DFT results

Task: estimate the r2SCAN result for LuPd2Si2 in I4/mmm.
Answer: heat of formation -0.91 eV atom⁻¹